Computed values

## Ba2Pt(11-20) (R-3m), 9.0-Å-thick slab
r2SCAN+SOC results
electronic density of states near the Fermi level (within about 0.2 eV): 0.617 states/eV per atom